| Formula | Case | Functional | Remark | Result |
|---|---|---|---|---|
| gas-phase reaction Ru(C2H5)Cp(CO)2 + SiH(CH₃)₃ → RuHCp(CO)2 + Si(CH₂CH₃)(CH₃)₃ | - | r²SCAN-D4//ωB97X-D3(BJ) | not checked against measurements | ΔH_rxn at 298 K -64.5 kJ mol⁻¹ |
| Cu(Me-amd) + NH₂ → Cu(CH₃NC(CH₃)NCH₂) + NH₃ in the gas phase | Me-amd: N,N'-dimethylacetamidinate | ωB97M-V//ωB97X-D3(BJ) | this method missed its lab check on transition metals' reaction enthalpies | ΔH_rxn at 298 K -112.0 kJ mol⁻¹; molar Gibbs energy change on reaction at 100 °C and a pressure of 1 bar -107.8 kJ mol⁻¹; molar Gibbs energy change on reaction at 200 °C and a pressure of 1 bar -107.1 kJ mol⁻¹; molar Gibbs energy change on reaction at 300 °C and a pressure of 1 bar -106.3 kJ mol⁻¹; molar Gibbs energy change on reaction at 400 °C and a pressure of 1 bar -105.7 kJ mol⁻¹ |
| the gas-phase protolysis SiH(CH3)(OCH3)2 + CH3OH → SiH(OCH3)3 + CH4 | - | PBE0-D3(BJ)//ωB97X-D3(BJ) | - | ΔH_rxn at 298 K -107.6 kJ mol⁻¹ |
| gas-phase protolysis MnCp2 + CH3CH2OH → Mn(CH3CH2O)Cp + CpH | - | PW6B95-D3(BJ)//ωB97X-D3(BJ) | the same calculation in ωB97M-V missed its lab check on transition metals' reaction enthalpies; a ground state's spin is unsure | ΔH_rxn at 298 K 44.2 kJ mol⁻¹ |
| WOCl₄ + Ga(CH₃)₃ → WO(CH₃)Cl₃ + Ga(CH₃)₂Cl (gas-phase ligand exchange) | - | CCSD(T)//ωB97X-D3(BJ) | not checked against measurements | ΔH_rxn at 298 K -48.7 kJ mol⁻¹ |
| gas-phase reaction CH2CCHNCH2 → CH2CCH + CH2N | - | rev-vdW-DF2//PBE0-D3(BJ) | not checked against measurements | enthalpy of reaction at 298 K 277.5 kJ mol⁻¹ |
| gas-phase conversion of RuOF₄ to RuOF₃I via protonolysis by HI with release of HF | - | CCSD(T)//ωB97X-D3(BJ) | the same calculation in ωB97M-V missed its lab check on transition metals' reaction enthalpies | ΔH_rxn at 298 K -91.1 kJ mol⁻¹ |
| SiH₃F + BH₃ → SiH₄ + BH₂F (gas-phase ligand exchange) | - | PW6B95-D3(BJ)//ωB97X-D3(BJ) | not checked against measurements | ΔH_rxn at 298 K -30.4 kJ mol⁻¹ |
| WH₂(O)F₂ + BH₃ → WH₃(O)F + BH₂F (gas-phase ligand exchange) | - | CCSD(T)//ωB97X-D3(BJ) | not checked against measurements | ΔH_rxn at 298 K -62.3 kJ mol⁻¹ |
| gas-phase conversion of WO₂ClF to WO₂F₂ via protonolysis by HF with release of HCl | - | PBE0-D3(BJ)//ωB97X-D3(BJ) | the same calculation in ωB97M-V missed its lab check on transition metals' reaction enthalpies | ΔH_rxn at 298 K 1.4 kJ mol⁻¹ |
| gas-phase conversion of HfI₄ to Hf(OOH)I₃ via protonolysis by H₂O₂ with release of HI | - | PW6B95-D3(BJ)//ωB97X-D3(BJ) | the same calculation in ωB97M-V missed its lab check on transition metals' reaction enthalpies | ΔH_rxn at 298 K -8.7 kJ mol⁻¹ |
| gas-phase reaction Ru(C2H5)Cp(CO)2 + Si(OH)3(Si(OH)3) → Ru(Si(OH)3)(C2H5)(CO)2 + Si(OH)3(cyclo[CHCHCHCHCH]) | second reactant: a molecular model of an oxygen vacancy, which is an Si-Si bond; surface modeled: silica | ωB97M-V//ωB97X-D3(BJ) (ωB97X-V for some structures) | not checked against measurements | ΔH_rxn at 298 K 73.4 kJ mol⁻¹; molar Gibbs energy change on reaction at 100 °C and a pressure of 1 bar 69.2 kJ mol⁻¹; molar Gibbs energy change on reaction at 200 °C and a pressure of 1 bar 67.8 kJ mol⁻¹; molar Gibbs energy change on reaction at 300 °C and a pressure of 1 bar 66.3 kJ mol⁻¹; molar Gibbs energy change on reaction at 400 °C and a pressure of 1 bar 64.7 kJ mol⁻¹ |
| gas-phase abstraction Ir(acac)3 + CH3 → Ir(CH3C(O)CHC(CH2)O)(acac)2 + CH4 | acac: acetylacetonate | PBE0-D3(BJ)//ωB97X-D3(BJ) | the same calculation in ωB97M-V missed its lab check on transition metals' reaction enthalpies | ΔH_rxn at 298 K -48.8 kJ mol⁻¹ |
| insertion NiCl₂(g) + SiHCl(g) → Ni(SiHCl₂)Cl(g) | - | ωB97M-V//ωB97X-D3(BJ) | this method missed its lab check on transition metals' reaction enthalpies; an atom bridges the metal and another atom in the product | ΔH_rxn at 298 K -179.0 kJ mol⁻¹; molar Gibbs energy change on reaction at 100 °C and a pressure of 1 bar -119.9 kJ mol⁻¹; molar Gibbs energy change on reaction at 200 °C and a pressure of 1 bar -104.0 kJ mol⁻¹; molar Gibbs energy change on reaction at 300 °C and a pressure of 1 bar -88.3 kJ mol⁻¹; molar Gibbs energy change on reaction at 400 °C and a pressure of 1 bar -72.7 kJ mol⁻¹ |
| gas-phase oxidative-addition pathway from RhH(CO)₃ + H₂S to RhH₂(SH)(CO)₃ | - | CCSD(T)//ωB97X-D3(BJ) | the same calculation in ωB97M-V missed its lab check on transition metals' reaction enthalpies; the path may end in a higher isomer of the product | ΔH_rxn at 298 K -10.9 kJ mol⁻¹ |
| the gas-phase oxidative addition Ru(cymene) + HBr → RuH(cymene)Br | cymene: p-cymene | PW6B95-D3(BJ)//ωB97X-D3(BJ) (ωB97X-V for some structures) | the same calculation in ωB97M-V missed its lab check on transition metals' reaction enthalpies | ΔH_rxn at 298 K -260.8 kJ mol⁻¹ |